First-principles data

| crystal | symmetry | case | theory | density of states within about 0.4 eV of the Fermi energy [states/eV per atom] |
|---|---|---|---|---|
| NbW3S7Se | P3m1 | Bi at the Se position (Bi_Se), 1 out of 4 | rev-vdW-DF2 | 0.157 |
| yttrium rhodium phosphide (Y2Rh5P2) | P4/mmm | - | r2SCAN+SOC | 0.451 |
| W-Pt-In compound WPt9In2 | P4/mmm | Pd at the Pt position (Pd_Pt) (site 3 of 4), 1 out of 18 | AM05 | 0.513 |
| Pt-Cu-Al compound PtCu2Al2 | P3m1 | neutral Pt vacancy (V_Pt), simulation box of 30 atoms | DFT (PBEsol) | 0.362 |